Computed values

Al4Ba3Si in No. 186 was studied in r2SCAN meta-GGA, where its density equals 4.04 g cm⁻³, its E_hull (compound itself excluded from the hull) equals 10 meV atom⁻¹, its cohesive energy per atom equals 3.50 eV/atom and its D(E_F) equals 0.18 per eV per atom.

Rh2BeGe in Fm-3m was studied in r2SCAN meta-GGA, where its net magnetization equals 0.00 Bohr magnetons per atom.